In–Sb bond cleavage in InCl₂(H₂O)-SbH₂ (a cluster model of InSb) by HF in aqueous solution, 3 further explicit waters, etchant at 1 mol/L, a path on which the metal first binds the new group by ωB97M-V/C-PCM//B3LYP-D4 (remark: this method missed its lab check; includes the metal's uptake of water; the metal may hold too few waters) => complexation free energy at 25 °C (reactant complex minus separated reactants) 15.1 kJ/mol, relative Gibbs energy of TS1 (In-F formation, 25 °C, separated reactants taken as zero) 29.5 kJ/mol, free-energy difference at 25 °C (first intermediate, with the bond intact and a non-water entering group attached to the metal, minus separated reactants) 16.4 kJ/mol, relative free energy of the second transition structure (H transfer) at 25 °C, with the sum of the isolated reactants set to zero 121.9 kJ/mol, G_rel of intermediate 2 after coordination of a new non-water ligand to the metal and before bond cleavage (25 °C, reference: separated reactants) 41.9 kJ/mol, Gibbs free energy of the product complex relative to the separated reactants at 25 °C 28.6 kJ/mol